(C3H10N)(BF4) [P21/m]
functional: r2SCAN+rVV10
computed smallest direct gap: 8.55 eV